Calculated properties

Q: What does LAK on r²SCAN geometries give for SnO2 (P42/mnm) with V on 4.17% of the Sn sites (1.1×10²¹ cm⁻³) (periodic array of neutral dopants, at the undoped r2SCAN lattice, no spin-orbit coupling) (remark: not checked against measurements)?
A: The EV(doped) − EV(undoped) with the host cores aligned is 0.046 eV, the VBM spectral weight is 98 %, the proportion of the VBM wavefunction residing on V is 0.0 %, the energy of the minority-spin valence band edge relative to the majority-spin edge is -0.013 eV, the host-core-aligned shift of the conduction band minimum (CBM) with doping is 0.118 eV and the unfolded spectral weight of the conduction band minimum is 97 %.

Q: What does LAK on r²SCAN geometries give for BP (space group F-43m) doped with 6.7×10²⁰ cm⁻³ Be occupying 1.56% of the B sublattice (periodic array of neutral dopants, at the undoped r2SCAN lattice, no spin-orbit coupling) (remark: not checked against measurements)?
A: The EV(doped) − EV(undoped) with the host cores aligned is 0.113 eV, the VBM spectral weight is 93 %, the proportion of the VBM wavefunction residing on Be is 2.4 %, the host-core-aligned shift of the conduction band minimum (CBM) with doping is 0.045 eV, the unfolded spectral weight of the conduction band minimum is 99 % and the proportion of the CBM wavefunction residing on Be is 0.3 %.

Q: What does LAK on r²SCAN geometries give for InAs (space group F-43m) doped with 2.8×10²⁰ cm⁻³ Sc occupying 1.56% of the In sublattice (periodic array of neutral dopants, at the undoped r2SCAN+rVV10 lattice, no spin-orbit coupling) (remark: not checked against measurements)?
A: The EV(doped) − EV(undoped) with the host cores aligned is -0.031 eV, the VBM spectral weight is 97 %, the proportion of the VBM wavefunction residing on Sc is 1.2 %, the host-core-aligned shift of the conduction band minimum (CBM) with doping is 0.043 eV, the unfolded spectral weight of the conduction band minimum is 98 % and the proportion of the CBM wavefunction residing on Sc is 0.2 %.

Task: estimate the LAK on r²SCAN geometries result for ZnSe (space group F-43m) doped with Br to 1.4×10²¹ cm⁻³ (6.25% substitution of Se) (periodic array of neutral dopants, at the undoped r2SCAN lattice, no spin-orbit coupling) (remark: not checked against measurements).
Answer: EV(doped) − EV(undoped) with the host cores aligned -0.113 eV, VBM spectral weight 95 %, proportion of the VBM wavefunction residing on Br 1.6 %, host-core-aligned shift of the conduction band minimum (CBM) with doping -0.119 eV, unfolded spectral weight of the conduction band minimum 99 % and proportion of the CBM wavefunction residing on Br 2.3 %

Q: What does HSE06 on r²SCAN geometries give for AlN (hexagonal, P63mc) with 6.25% O occupancy on the N site (3.0×10²¹ cm⁻³) (periodic array of neutral dopants, at the undoped r2SCAN lattice, no spin-orbit coupling) (remark: not checked against measurements; its carriers are neither clearly free nor bound)?
A: The EV(doped) − EV(undoped) with the host cores aligned is -0.142 eV, the VBM spectral weight is 96 % and the proportion of the VBM wavefunction residing on O is 1.5 %.

Q: What does TASK on r²SCAN geometries give for cubic SrTiO3 (Pm-3m) doped with Cl on 2.08% of the O sites (1.0×10²¹ cm⁻³) (periodic array of neutral dopants, at the undoped r2SCAN lattice, no spin-orbit coupling) (remark: not checked against measurements; forms that distort the whole host were lower)?
A: The EV(doped) − EV(undoped) with the host cores aligned is -0.052 eV, the VBM spectral weight is 96 %, the proportion of the VBM wavefunction residing on Cl is 1.1 %, the host-core-aligned shift of the conduction band minimum (CBM) with doping is 0.069 eV, the unfolded spectral weight of the conduction band minimum is 96 % and the proportion of the CBM wavefunction residing on Cl is 0.2 %.

Task: estimate the HSE06 on r²SCAN geometries result for cubic SrTiO3 (Pm-3m) doped with La on 6.25% of the Sr sites (1.0×10²¹ cm⁻³) (periodic array of neutral dopants, at the undoped r2SCAN lattice, no spin-orbit coupling) (remark: not checked against measurements; forms that distort the whole host were lower).
Answer: EV(doped) − EV(undoped) with the host cores aligned -0.062 eV, VBM spectral weight 99 %, proportion of the VBM wavefunction residing on La 0.2 %, host-core-aligned shift of the conduction band minimum (CBM) with doping 0.020 eV, unfolded spectral weight of the conduction band minimum 100 % and proportion of the CBM wavefunction residing on La 0.3 %

Q: What does LAK on r²SCAN geometries give for AlP (space group F-43m) doped with Se to 1.5×10²¹ cm⁻³ (6.25% substitution of P) (periodic array of neutral dopants, at the undoped r2SCAN lattice, no spin-orbit coupling) (remark: not checked against measurements)?
A: The EV(doped) − EV(undoped) with the host cores aligned is -0.114 eV, the VBM spectral weight is 98 %, the proportion of the VBM wavefunction residing on Se is 2.7 %, the host-core-aligned shift of the conduction band minimum (CBM) with doping is -0.071 eV, the unfolded spectral weight of the conduction band minimum is 99 % and the proportion of the CBM wavefunction residing on Se is 3.2 %.

Q: What does TASK on r²SCAN+rVV10 geometries give for heavily P-doped γ-InSe (R3m), [P] = 1.1×10²¹ cm⁻³ (6.25% of Se sites) (bulk layered crystal, periodic array of neutral dopants, site beside 3 In (in its layer's lower half, along z), at the undoped r2SCAN+rVV10 lattice, site symmetry 3m, no spin-orbit coupling) (remark: not checked against measurements; another form is close in energy, and other methods may prefer it)?
A: The EV(doped) − EV(undoped) with the host cores aligned is 0.251 eV, the VBM spectral weight is 91 %, the proportion of the VBM wavefunction residing on P is 11 %, the host-core-aligned shift of the conduction band minimum (CBM) with doping is 0.091 eV, the unfolded spectral weight of the conduction band minimum is 94 % and the proportion of the CBM wavefunction residing on P is 1.5 %.

Q: What does TASK on r²SCAN geometries give for BAs (space group F-43m) doped with Ge to 1.1×10²¹ cm⁻³ (3.12% substitution of As) (periodic array of neutral dopants, at the undoped r2SCAN lattice, no spin-orbit coupling) (remark: not checked against measurements)?
A: The EV(doped) − EV(undoped) with the host cores aligned is 0.151 eV, the VBM spectral weight is 97 %, the proportion of the VBM wavefunction residing on Ge is 4.1 %, the host-core-aligned shift of the conduction band minimum (CBM) with doping is 0.078 eV, the unfolded spectral weight of the conduction band minimum is 99 % and the proportion of the CBM wavefunction residing on Ge is 1.0 %.

Q: What does LAK on r²SCAN geometries give for InSb (space group F-43m) doped with 9.0×10²⁰ cm⁻³ O occupying 6.25% of the Sb sublattice (periodic array of neutral dopants, at the undoped r2SCAN+rVV10 lattice, no spin-orbit coupling) (remark: not checked against measurements; its carriers are neither clearly free nor bound)?
A: The EV(doped) − EV(undoped) with the host cores aligned is -0.139 eV, the VBM spectral weight is 78 % and the proportion of the VBM wavefunction residing on O is 1.6 %.

Q: What does LAK on r²SCAN geometries give for CdTe (space group F-43m) doped with 2.3×10²⁰ cm⁻³ In occupying 1.56% of the Cd sublattice (periodic array of neutral dopants, at the undoped r2SCAN+rVV10 lattice, no spin-orbit coupling) (remark: not checked against measurements; its carriers are neither clearly free nor bound)?
A: The EV(doped) − EV(undoped) with the host cores aligned is -0.013 eV, the VBM spectral weight is 99 %, the proportion of the VBM wavefunction residing on In is 0.1 %, the energy of the minority-spin valence band edge relative to the majority-spin edge is 0.002 eV, the host-core-aligned shift of the conduction band minimum (CBM) with doping is -0.077 eV and the unfolded spectral weight of the conduction band minimum is 87 %.